Simulation summary

Q: What does hybrid DFT (HSE06) give for a tantalum–hydrogen defect pair (Ta_Hf–H_i) in monoclinic HfO2 (space group P21/c, #14)?
A: The metastable transition level above valence band (+2/+1) is 4.32 eV, the metastable transition level below conduction band (+2/+1) is 1.37 eV, the metastable transition level above valence band (+1/0) is 2.99 eV and the metastable transition level below conduction band (+1/0) is 2.70 eV.

Q: What does r2SCAN+U give for the (001) face of monoclinic Ca2GaMoO6 (space group P21/c, #14) (top layer a half layer of Ca2O2, then 2 O, from the bulk band edges)?
A: The ionization potential is 2.98 eV.

Task: estimate the r2SCAN with HSE06 band edges result for a magnesium-on-lithium substitution in orthorhombic LiVO2(TeO3) (space group P212121, #19).
Answer: transition level above valence band (+1/0) 2.75 eV and transition level below conduction band (+1/0) 1.27 eV

Task: estimate the DFT (r2SCAN) result for the (041) face of orthorhombic SrMg3Si3 (space group Cmcm, #63) (top layer Sr, then Mg).
Answer: work function 2.41 eV

Task: estimate the DFT (r2SCAN) result for the (110) face of PtS-type PtO (top layer a half layer of O, then Pt).
Answer: outer atoms move out from slab middle (O) -0.40 Å

Q: What does r2SCAN with HSE06 band edges give for N vacancy in Ca3AlN3 (space group P21/c) (site 4e at 0.34 0.07 0.68)?
A: The emission width at 300 K (electron capture at charge +2) is 0.48 eV.

Q: What does DFT (r2SCAN) give for the (101) face of tetragonal ordered Ge0.25Si0.75 (space group P-4m2, #115) (top layer a half layer of Si, then GeSi, from the bulk band edges)?
A: The ionization potential is 5.24 eV.

Q: What does hybrid DFT (HSE06) give for a vacant potassium site in hexagonal K2HfH6 (space group P-62m, #189) (remark: further charges may be stable)?
A: The transition level above valence band (+3/+1) is 1.35 eV, the transition level below conduction band (+3/+1) is 3.54 eV, the transition level above valence band (+1/-1) is 1.78 eV and the transition level below conduction band (+1/-1) is 3.11 eV.

Q: What does DFT (r2SCAN) give for the (103) face of tetragonal Th2N2Te (space group I4/mmm, #139) (top layer N, then Th2Te)?
A: The filled surface states above valence top is 0.37 eV and the tensile surface stress averaged over directions is 1.6 N/m.

Task: estimate the DFT (r2SCAN) result for the (110) face of triclinic Sr3Ru2O9 (space group P-1, #2) (top layer O, then Sr2O4, O and 2 O).
Answer: surface energy 0.60 J/m²

Task: estimate the r2SCAN with HSE06 band edges result for a zirconium antisite on the titanium site in rhombohedral Pb2ZrTiO6 (space group R3m, #160) (growth conditions giving the lowest defect formation energy).
Answer: formation energy with Fermi level at valence band top (charge +2) 0.51 eV, formation energy with Fermi level at valence band top (charge +1) -0.17 eV and formation energy with Fermi level at valence band top (charge 0) 0.05 eV

Task: estimate the r2SCAN with HSE06 band edges result for a lanthanum-on-strontium substitution in orthorhombic Sr2Bi2O7 (space group Imma, #74) (4a site (0, 0, 0), in equilibrium with the host's decomposition products) (remark: further charges may be stable; Its formation energy is below zero at every Fermi level, so either the crystal takes up this defect in bulk, or a competing phase that would limit it isn't listed).
Answer: formation energy with Fermi level in mid gap -1.17 eV

Task: estimate the DFT (r2SCAN) result for the (001) surface of CaBiO(PO4) (space group P-1) (ending in O over Bi, from the bulk band edges).
Answer: electron affinity 1.83 eV

Task: estimate the DFT (r2SCAN) result for the (110) face of monoclinic LaAgW2O8 (space group C2/m, #12) (top layer O, then O and LaAgO2).
Answer: filled surface states above valence top 0.19 eV and tensile surface stress averaged over directions 0.4 N/m

Task: estimate the DFT (r2SCAN) result for the (110) face of orthorhombic NbH (space group Cccm, #66) (top layer a half layer of Nb, then NbH2).
Answer: outer atoms move out from slab middle (Nb) -0.28 Å

Task: estimate the r2SCAN+rVV10 result for the (001) face of monoclinic Ba4Pt (space group P2/m, #10) (top layer Ba, then Ba and Pt).
Answer: outer atoms move out from slab middle (Ba) -0.30 Å

Q: What does DFT (r2SCAN) give for a neutral vacant yttrium site in orthorhombic YRhB4 (space group Pbam, #55) (in the yttrium-rich limit)?
A: The formation energy is 4.77 eV.

Q: What does DFT (r2SCAN) give for the (100) surface of TmRuB2 (space group Pnma) (ending in Tm over 2 B)?
A: The work function is 2.85 eV.

Q: What does r2SCAN with HSE06 band edges give for a phosphorus-on-silicon substitution in hexagonal Bi2Si3O9 (space group P63/m, #176)?
A: The emission width at 300 K (hole capture at charge 0) is 0.72 eV.

Q: What does r2SCAN with HSE06 band edges give for N on O's site in Mg3ZnO4 (space group Pm-3m) (site 3d at 0.5 0 0, in the growth that favours it most)?
A: The formation energy with Fermi level in mid gap is 2.55 eV.

Q: What does DFT (r2SCAN) give for a vacancy–hydrogen defect pair (Vac_N–H_i) in cubic BN (space group F-43m, #216) (remark: v_N–H_i can rearrange into a lower defect; v_N can rearrange into a lower defect)?
A: The binding energy (positive if they attract) (v_N(+1) + H_i(0) → v_N–H_i(+1)) is 4.05 eV and the binding energy (positive if they attract) (v_N(+1) + H_i(-1) → v_N–H_i(0)) is 4.59 eV.

Task: estimate the r2SCAN+rVV10 with HSE06 band edges result for interstitial Te in sulvanite Cu3NbTe4 (space group P-43m) (remark: further charges may be stable).
Answer: unpaired electrons (charge +1) 1, unpaired electrons (charge 0) 0.00 and unpaired electrons (charge -1) 1

Task: estimate the DFT (r2SCAN) result for a random mixed crystal of V0.5Hf0.5B2 (space group P6/mmm, #191).
Answer: mixing energy 77.0 meV/atom, interaction parameter 0.924 eV per shared site, density 8.49 g/cm³ and volume above Vegard's law 1.3 %

Task: estimate the hybrid DFT (HSE06) result for an antimony-on-germanium substitution in monoclinic Cu2HgGeTe2Se2 (space group C2, #5).
Answer: transition level above valence band (+1/0) 0.42 eV and transition level below conduction band (+1/0) 0.00 eV